V-phase Sc2AlSi2 by r2SCAN with the coupling to phonons → Sommerfeld coefficient γ (r2SCAN, SOC-corrected where applicable) 4.62 mJ/(mol K²)
orthorhombic Ca2LaRh (Cmcm) by r2SCAN with the coupling to phonons → Sommerfeld coefficient γ (r2SCAN, SOC-corrected where applicable) 4.27 mJ/(mol K²)